First-principles data

[DFT-LDA] hcp erbium metal: density of states within about 0.2 eV of the Fermi energy = 16.27 states/eV per atom, ⟨vF⟩ = 0.264 10⁵ m/s, spin polarization near EF = -93.80 %, maximum spin magnetic moment on a single atom = 2.325 μB; vs measured: ordered moment 9 μB (hcp, for Er, neutron diffraction)
[GGA-PBEsol] Ir, (0001) film, about 13 Å thick, with Pd for the outermost Ir: density of states within about 0.2 eV of the Fermi energy = 1.332 states/eV per atom
[DFT-LDA] ordered Hf₀.₅Zr₀.₅O₂ in I4₁/a, neutral vacancy on the zirconium sublattice (V_Zr), 24-atom simulation cell, with respect to the elemental phases (remark: doubtful: it includes the strain energy of another functional's geometry): defect formation energy = 17.7 eV
[PBEsol+D3(BJ)] ZnSr₂TeO₆ in C2/m, chlorine atom occupying an oxygen lattice site (Cl_O) (5-fold site), 1 in every 24 substituted (remark: doubtful: it includes the strain energy of another functional's geometry): substitutional energy = 3.0 eV
[SevenNet-l3i5 (machine-learned potential)] InGa4P3As2 in I-4m2, Se substituting for As, 1 in 6: substitutional energy = -0.4 eV
[r²SCAN+rVV10] TiAl7 in Fm-3m, neutral Ti vacancy, 32-atom cell: density of states within about 0.4 eV of the Fermi energy = 0.475 states/eV per atom
[PET-OMat-S (machine-learned potential)] HfNb7Al2C6 in P3m1: bulk modulus K = 199 GPa
[HSE] Sc₃C₂Sb in P6₃/mmc, tungsten atom occupying a scandium lattice site (W_Sc) (3-fold site), 1 in every 18 substituted (remark: doubtful: the cells may differ in a second way, such as a distortion that only some of them made, so their differences needn't come from the stated change): substitutional energy = -0.4 eV
[r²SCAN] In₈N₃As₅ in Pmm2: lattice parameter a = 4.012 Å, cell length b = 16.22 Å, unit-cell parameter c = 5.631 Å
[r²SCAN+rVV10] AlIn₆Mg₅ in Immm: density of states within about 0.4 eV of the Fermi energy = 0.374 states/eV per atom
[HSE] Al₂Ni₄TiSc in P4/mmm, indium atom occupying an aluminum lattice site (In_Al) (14-fold site), 1 in every 8 substituted: substitutional energy = 0.5 eV
[GGA-PBEsol] CoAg3Cu2 in P3m1, (11-20) surface, 8.2 Å film: surface energy = 1.3 J m-2
[r²SCAN] AgRh₂Sr₆ in P3̄1m: lattice parameter a = 7.470 Å, unit-cell parameter c = 7.245 Å, crystal density = 3.980 g/cm³, mean distance to the closest neighbouring atom = 2.978 Å, smallest interatomic separation = 2.941 Å
[GAM] NiPd₅ in R32, (101̄0) slab, film thickness 6.7 Å: work function Φ = 4.5 eV
[r²SCAN+D3(BJ)-ATM] 3R-CuScO₂, (112̄0) slab, film thickness 6.4 Å: EA = 1.8 eV
[GGA-PBEsol] Ti2W in P21/m, (010) surface, 6.7 Å film: surface energy = 2.3 J m-2
[r²SCAN] MnFe14Ge in Cmmm, neutral Fe vacancy (site 6 of 6), 32-atom cell, from the pure elements: defect formation energy = 1.7 eV
[HSE] VCuMgO₄ in Cmcm, sulfur atom occupying an oxygen lattice site (S_O) (4-fold site), 1 in every 16 substituted: lattice parameter a = 5.894 Å, cell length b = 8.627 Å, unit-cell parameter c = 6.397 Å, d_avg (doped site to nearest atom) = 2.151 Å, relative change in volume per atom = 4.832 %
[r²SCAN] Sn₃AgHf₅ in P6₃/mcm, titanium atom occupying a hafnium lattice site (Ti_Hf) (7-fold site), 1 in every 20 substituted: substitutional energy = 0.1 eV
[r²SCAN] AlLaF₆ in Fm3̄m (remark: doubtful): direction-averaged hole mass mh (harmonic mean) = 5.809 m0
[v2-sregTM] MgTaIr2 in P4/mmm, neutral Mg-on-Ir antisite, 32-atom cell: density of states within about 0.4 eV of the Fermi energy = 0.574 states/eV per atom
[DFT-LDA] Zr₃Mg in Pmmn, neutral native magnesium interstitial (Mgᵢ), Mg-rich case, periodic cell with 32 atoms (remark: doubtful: it includes the strain energy of another functional's geometry): defect formation energy = 2.4 eV
[HSE] Zr2In in P63/mmc, (11-20) surface, 10.0 Å film: work function Φ = 4.2 eV
[optB88-vdW] orthorhombic LaYO3 in Pnma, Ba substituting for Y, 25% Ba: total magnetization of the cell = 1 μB, maximum spin magnetic moment on a single atom = 0.485 μB
[BEEF-vdW] NiPtFeMo in I4̄m2: magnetic moment per atom = 0.5 μB per atom
[BEEF-vdW] VSnO4 in I41md, (110) surface, 13.9 Å film: magnetic moment per atom = 0.2 μB per atom
[rev-vdW-DF2] Ag₃PdBa₂Sb₄ in P4̄m2, lead atom occupying a silver lattice site (Pb_Ag) (4-fold site), 1 in every 12 substituted: density of states within about 0.4 eV of the Fermi energy = 0.424 states/eV per atom
[rev-vdW-DF2] TaSc₂BC in C2: density of states within about 0.4 eV of the Fermi energy = 0.555 states/eV per atom
[optB88-vdW] AgLa₂Si₃ in Fmmm, neutral vacancy on the lanthanum sublattice (V_La) (next to 2 Ag and 10 Si), 24-atom supercell: density of states within about 0.4 eV of the Fermi energy = 0.468 states/eV per atom
[r²SCAN] SnAu₂Ag in Cmc2₁ (remark: doubtful: the cell and its end members may not have kept one structure): ΔE_mix vs. Cmcm Au₃Sn and Cmcm Ag₃Sn = -12.38 meV per atom
[r²SCAN] Ge5Si2 in Cm: calculated largest gap near EF = 0.662 eV, calculated energy of the lowest unoccupied state relative to the highest occupied state = 0.662 eV
[GGA-PBEsol] La2FeAlO6 in I4/m, (100) surface, 8.1 Å film (remark: not the ground state; doubtful: the result may have an error that comes from the set-up or the analysis): maximum spin magnetic moment on a single atom = 3.822 μB